We ran r2SCAN+rVV10 on orthorhombic CsInSBr₂ (space group Cmce, No. 64) and found that its volume is 34 Å³ per atom.
When double perovskite LiSr₂ReO₆ (space group Fm3̄m, No. 225) is calculated with r2SCAN with independent particles and HSE06's gap, at long wavelengths, the long-wave birefringence by independent particles is 0.000 and the long-wave refractive index by independent particles is 2.23.
When orthorhombic K₂Li₂TiSe₄ (space group C222, No. 21) is calculated with HSE, the calculated least direct gap is 2.69 eV.
We ran r2SCAN+rVV10 on Heusler LuNi2Sn (space group Fm-3m) and found that its formation energy is -0.5 eV per atom.
When monoclinic K₂TiS₂F₂ (space group C2/m, No. 12) is calculated with r2SCAN+rVV10, the magnetic moment is 0.0 μB per atom.
We ran r2SCAN+rVV10 on SrS3O10 (space group P1) and found that its magnetic moment is 0.0 μB per atom.
When rhombohedral Ge₂ICl₇ (space group R3, No. 146) is calculated with rev-vdW-DF2, the volume is 33 Å³ per atom.
When CdSn4Te5 (space group P3m1) is calculated with r2SCAN+rVV10, the density is 6.18 g/cm³, the energy above competing phases is 23 meV/atom and the cohesive energy is 3.08 eV/atom.